First-principles data

TiNb2N3 in P-3m1, trigonal, on the lattice of HfNb2N3 | r2SCAN meta-GGA | density of states within about 0.2 eV of the Fermi level: 0.483 states/eV per atom
AuBi8Sb in C222, orthorhombic, on the lattice of AuSn8Sb | DFT (PBE) | density of states within about 0.2 eV of the Fermi level: 0.559 states/eV per atom
RuIrGeSi in P4mm, tetragonal, -1% biaxial strain in the (001) plane | DFT-LDA | density of states within about 0.2 eV of the Fermi level: 0.417 states/eV per atom | mean Fermi velocity: 5.661 10⁵ m/s
NaCl-type tin antimonide | MS2 (remark: doubtful) | density of states within about 0.2 eV of the Fermi level: 0.430 states/eV per atom
HfNbSiO6 in Imm2, orthorhombic | DFT (PBEsol) | density of states within about 0.2 eV of the Fermi level: 0.152 states/eV per atom
iron monosulfide (FeS) in Pnma, orthorhombic | PW91 | density of states within about 0.2 eV of the Fermi level: 0.696 states/eV per atom
Co6PtPd in P4/mmm | MS2 | density of states within about 0.2 eV of the Fermi level: 0.803 states/eV per atom | spin polarisation near the Fermi level: -61.65 % | largest spin moment on one atom: 1.931 μB
Zr3Sn in Fm-3m, +1.5% uniaxial strain along [111] | r2SCAN meta-GGA | density of states within about 0.2 eV of the Fermi level: 1.515 states/eV per atom | mean Fermi velocity: 2.206 10⁵ m/s | energy relative to the unstrained cell: 1.966 meV/atom | uniaxial stress, positive in tension: 1.907 GPa
TiMoMn2 in Fm-3m | r2SCAN meta-GGA | density of states within about 0.2 eV of the Fermi level: 0.291 states/eV per atom | mean Fermi velocity: 4.081 10⁵ m/s
ZnCNi3 in Pm-3m, cubic | DFT (PBEsol) | density of states within about 0.2 eV of the Fermi level: 0.836 states/eV per atom
Ga2CO in R3m, rhombohedral | WC | density of states within about 0.2 eV of the Fermi level: 0.133 states/eV per atom
FeMoPSb in Pm, monoclinic | revPBE | density of states within about 0.2 eV of the Fermi level: 0.751 states/eV per atom | spin polarisation near the Fermi level: -17.44 % | largest spin moment on one atom: 1.128 μB
TaSnS4, sheet, -1.2% biaxial strain in its plane | DFT-LDA | density of states within about 0.2 eV of the Fermi level: 0.386 states/eV per atom | mean in-plane stress, positive in tension: -1.159 N/m
BAl3Sb4 in Pmm2 | DFT-LDA | density of states within about 0.2 eV of the Fermi level: 0.330 states/eV per atom
LuTaPtZn in P4mm, tetragonal, on the lattice of ScTaPtZn | DFT (PBEsol) | density of states within about 0.2 eV of the Fermi level: 0.650 states/eV per atom | mean Fermi velocity: 3.970 10⁵ m/s
Ti4NbN5 in Immm, orthorhombic | DFT (PBEsol) | density of states within about 0.2 eV of the Fermi level: 0.433 states/eV per atom
Ta2W2Mo3 in C2/m, monoclinic, -1.6% biaxial strain in the (001) plane | DFT (PBEsol) | density of states within about 0.2 eV of the Fermi level: 0.458 states/eV per atom | energy relative to the unstrained cell: 10.77 meV/atom | mean in-plane stress, positive in tension: -6.442 GPa
ScIn3B3 in R3m, +3% biaxial strain in the (0001) plane | DFT (PBEsol) | density of states within about 0.2 eV of the Fermi level: 0.388 states/eV per atom | energy relative to the unstrained cell: 11.55 meV/atom | mean in-plane stress, positive in tension: 2.980 GPa
CdZnO2 in R-3m | DFT (PBE) (remark: doubtful) | density of states within about 0.2 eV of the Fermi level: 0.018 states/eV per atom
AuInSe2 in I4/mcm, tetragonal, on the lattice of TlInSe2 | r2SCAN meta-GGA (remark: doubtful) | density of states within about 0.2 eV of the Fermi level: 0.149 states/eV per atom
NbWS2Te2 in P3m1, +3% uniaxial strain along [11-20] | rev-vdW-DF2 | density of states within about 0.2 eV of the Fermi level: 0.637 states/eV per atom
Zr2TiSSe5 in Cm, at 4 GPa | r2SCAN+D3(BJ) (remark: doubtful) | density of states within about 0.2 eV of the Fermi level: 0.073 states/eV per atom
Co4Ag in C2, monoclinic, +2.25% shear strain between [100] and [010] | DFT (PBEsol) | density of states within about 0.2 eV of the Fermi level: 1.019 states/eV per atom | spin polarisation near the Fermi level: -68.53 % | largest spin moment on one atom: 1.683 μB | energy relative to the unstrained cell: 1.259 meV/atom | shear stress: 1.500 GPa
V2NbN3 in P-6, hexagonal | LAK | density of states within about 0.2 eV of the Fermi level: 0.258 states/eV per atom
BiRuFe2O6 in R3, rhombohedral | DFT (PBE) | density of states within about 0.2 eV of the Fermi level: 0.538 states/eV per atom | spin polarisation near the Fermi level: -91.45 % | largest spin moment on one atom: 3.456 μB
TaSn in P-3m1, trigonal | MS2 (remark: doubtful) | density of states within about 0.2 eV of the Fermi level: 0.658 states/eV per atom
MnCd2Al in Fm-3m | DFT-LDA | density of states within about 0.2 eV of the Fermi level: 0.676 states/eV per atom | mean Fermi velocity: 3.964 10⁵ m/s | spin polarisation near the Fermi level: -56.61 % | largest spin moment on one atom: 3.406 μB
RuV3O6 in R3m, rhombohedral | DFT (PBE) (remark: doubtful) | density of states within about 0.2 eV of the Fermi level: 0.613 states/eV per atom
Bi2TiAlO6 in P4/mmm, tetragonal | WC | density of states within about 0.2 eV of the Fermi level: 0.283 states/eV per atom
Pb2TiTaO6 in P4/mmm, tetragonal, on the lattice of Pb2HfTaO6 | DFT (PBEsol) | density of states within about 0.2 eV of the Fermi level: 0.322 states/eV per atom | spin polarisation near the Fermi level: 26.34 % | largest spin moment on one atom: 0.446 μB
Fe2OS in P-6m2, hexagonal, at 10 GPa | optB88-vdW | density of states within about 0.2 eV of the Fermi level: 1.065 states/eV per atom | mean Fermi velocity: 2.046 10⁵ m/s | spin polarisation near the Fermi level: -65.42 % | largest spin moment on one atom: 1.306 μB
ZrOHCl in Pmm2, orthorhombic, +1.6% biaxial strain in the (001) plane, other dimensions held | SCAN | density of states within about 0.2 eV of the Fermi level: 0.505 states/eV per atom | mean Fermi velocity: 2.173 10⁵ m/s